Calculated properties

ordered Ge$_{0.4}$Si$_{0.6}$ in R3m, +2.4% shear deformation between [11$\bar{2}$0] and [0001]; GGA-PBE; mean distance to the nearest neighbour: 2.397 Å; shortest distance from Ge to its first shell of neighbours: 2.407 Å; longest distance from Ge to its first shell of neighbours: 2.429 Å
CrZn3As2Cl2 in Cmm2, +2.25% shear strain between [010] and [001]; GGA-PBEsol; mean distance to the nearest neighbour: 2.427 Å; shortest distance from Cr to its first shell of neighbours: 2.439 Å; longest distance from Cr to its first shell of neighbours: 2.821 Å
NaTlO in P6$_{3}$mc, +1% biaxial strain in (0001), no Poisson relaxation; GGA-PBEsol; mean distance to the nearest neighbour: 2.360 Å; shortest distance from Tl to its first shell of neighbours: 2.465 Å; longest distance from Tl to its first shell of neighbours: 2.465 Å
TiV$_{2}$NbO$_{8}$ in Cmm2, ε = -3% along [001], all other strain components zero; GGA-PBEsol; mean distance to the nearest neighbour: 1.910 Å; shortest distance from Ti to its first shell of neighbours: 1.930 Å; longest distance from Ti to its first shell of neighbours: 1.959 Å
GeSSe, 2D form; DFT-LDA; mean distance to the nearest neighbour: 2.423 Å; height between the outermost atoms: 3.029 Å; lattice constant a: 3.463 Å; lattice constant b: 5.960 Å; mean distance from the Ge site to its 6 nearest neighbours: 2.461 Å
spinel CdIn2Se4 in Fd-3m, +2.4% uniaxial strain along [111], other dimensions held; GGA-PBE; mean distance to the nearest neighbour: 2.746 Å; shortest distance from In to its first shell of neighbours: 2.801 Å; longest distance from In to its first shell of neighbours: 2.810 Å
vanadium dioxide in I4$_{1}$/amd, lattice fixed to that of HfO$_{2}$; GGA-PBE; mean distance to the nearest neighbour: 2.020 Å; mean distance from the V site to its 6 nearest neighbours: 2.072 Å
CdI2-type germanium diselenide, lattice fixed to that of SnSe$_{2}$; rVV10; mean distance to the nearest neighbour: 2.723 Å; mean distance from the Ge site to its 6 nearest neighbours: 2.723 Å
In$_{2}$GaScN$_{4}$ in Pm, lattice fixed to that of In$_{2}$GaAlN$_{4}$; r²SCAN; mean distance to the nearest neighbour: 1.994 Å; mean distance from the Sc site to its 4 nearest neighbours: 2.063 Å
Pt$_{3}$PdGeSi$_{3}$ in Pm, -1.5% biaxial strain in (100), no Poisson relaxation; GGA-PBE; mean distance to the nearest neighbour: 2.453 Å; shortest distance from Ge to its first shell of neighbours: 2.505 Å; longest distance from Ge to its first shell of neighbours: 2.898 Å
ZrNi3 in Pm-3m, on the lattice of TiNi3; GGA-PBEsol; mean distance to the nearest neighbour: 2.518 Å; mean distance from the Zr site to its 12 nearest neighbours: 2.518 Å
HfReS$_{3}$Se in P3m1, +4.5% shear deformation between [1$\bar{1}$00] and [0001]; PBE+D3(BJ); mean distance to the nearest neighbour: 2.482 Å; shortest distance from Hf to its first shell of neighbours: 2.501 Å; longest distance from Hf to its first shell of neighbours: 2.650 Å
WTiO$_{4}$ in Cmmm, -4.5% biaxial strain in (100), no Poisson relaxation; GGA-PBE; mean distance to the nearest neighbour: 1.917 Å; shortest distance from O to its first shell of neighbours: 1.888 Å; longest distance from O to its first shell of neighbours: 1.974 Å
Al$_{5}$InN$_{6}$ in P31m, +3% biaxial strain in (0001), no Poisson relaxation; GGA-PBE; mean distance to the nearest neighbour: 1.955 Å; shortest distance from Al to its first shell of neighbours: 1.918 Å; longest distance from Al to its first shell of neighbours: 1.996 Å
Ta$_{2}$Nb$_{3}$VN$_{6}$ in P3m1, ε = +3% along [1$\bar{1}$00], all other strain components zero; GGA-PBEsol; mean distance to the nearest neighbour: 2.194 Å; shortest distance from N to its first shell of neighbours: 2.127 Å; longest distance from N to its first shell of neighbours: 2.248 Å
Cd4ZnSe5 in I-4m2, +1.6% uniaxial strain along [001], other dimensions held; r²SCAN; mean distance to the nearest neighbour: 2.616 Å; shortest distance from Zn to its first shell of neighbours: 2.506 Å; longest distance from Zn to its first shell of neighbours: 2.506 Å
Pt2BC2 in I4/mmm; GGA-PBEsol (remark: doubtful); mean distance to the nearest neighbour: 1.727 Å; lattice constant c: 10.02 Å
α-quartz silicon dioxide, ε = +2% along [0001], all other strain components zero; GGA-PBEsol; mean distance to the nearest neighbour: 1.622 Å; shortest distance from O to its first shell of neighbours: 1.622 Å; longest distance from O to its first shell of neighbours: 1.625 Å
Mn$_{3}$FePd$_{3}$Ni in Imm2, ε = +3% along [100], all other strain components zero; GGA-PBEsol (remark: not the ground state); mean distance to the nearest neighbour: 2.602 Å; shortest distance from Mn to its first shell of neighbours: 2.593 Å; longest distance from Mn to its first shell of neighbours: 2.818 Å
CrCTe in Cmc2$_{1}$, lattice fixed to that of MoCTe; PBE+D3(BJ); mean distance to the nearest neighbour: 2.133 Å; mean distance from the Cr site to its 4 nearest neighbours: 2.117 Å
GaAlB$_{2}$N$_{4}$ in P3m1, +1.5% biaxial strain in (0001), no Poisson relaxation; GGA-PBEsol; mean distance to the nearest neighbour: 1.684 Å; shortest distance from B to its first shell of neighbours: 1.515 Å; longest distance from B to its first shell of neighbours: 1.757 Å
MnBi$_{2}$Se$_{4}$, 2D form; GGA-PBEsol; mean distance to the nearest neighbour: 2.766 Å; height between the outermost atoms: 10.02 Å; lattice constant a: 4.019 Å; mean distance from the Se site to its 3 nearest neighbours: 2.758 Å
InBPAs in R3m, lattice fixed to that of GaBPAs; r²SCAN; mean distance to the nearest neighbour: 2.106 Å; mean distance from the In site to its 4 nearest neighbours: 2.407 Å
K$_{4}$PbTe$_{3}$ in I4/mcm, lattice fixed to that of Tl$_{4}$PbTe$_{3}$; r²SCAN; mean distance to the nearest neighbour: 3.235 Å; mean distance from the K site to its 9 nearest neighbours: 3.568 Å
KNbO3 in Pm-3m, +2.25% biaxial strain in the (001) plane, other dimensions held; GGA-PBEsol; mean distance to the nearest neighbour: 2.182 Å; shortest distance from K to its first shell of neighbours: 2.849 Å; longest distance from K to its first shell of neighbours: 2.881 Å
HfZrVN$_{3}$ in P3m1, lattice fixed to that of HfZrTiN$_{3}$; GGA-PBE; mean distance to the nearest neighbour: 2.209 Å; mean distance from the V site to its 6 nearest neighbours: 2.176 Å
Cr1 La1 O2 S1 in P4/mmm, on the lattice of LaTiO2S; GGA-PBE; mean distance to the nearest neighbour: 2.246 Å; mean distance from the Cr site to its 4 nearest neighbours: 2.000 Å
B20 cobalt monogermanide, +3.6% shear deformation between [001] and [110]; GGA-PBEsol; mean distance to the nearest neighbour: 2.360 Å; shortest distance from Ge to its first shell of neighbours: 2.337 Å; longest distance from Ge to its first shell of neighbours: 2.886 Å
rocksalt hafnium mononitride in Fm$\bar{3}$m; GGA-PBEsol (remark: doubtful); mean distance to the nearest neighbour: 2.253 Å
TaN in P63/mmc, on the lattice of HfN; GGA-PBE; mean distance to the nearest neighbour: 2.277 Å; mean distance from the Ta site to its 6 nearest neighbours: 2.277 Å
ZrMoS$_{4}$ in P$\bar{6}$m2, ε = +1.5% along [11$\bar{2}$0], all other strain components zero; PBE+D3(BJ); mean distance to the nearest neighbour: 2.487 Å; shortest distance from Zr to its first shell of neighbours: 2.530 Å; longest distance from Zr to its first shell of neighbours: 2.531 Å
ordered WSe$_{1.25}$Te$_{0.75}$ in P3m1, -3.6% biaxial strain in (0001), no Poisson relaxation; PBE+D3(BJ); mean distance to the nearest neighbour: 2.565 Å; shortest distance from Se to its first shell of neighbours: 2.517 Å; longest distance from Se to its first shell of neighbours: 2.528 Å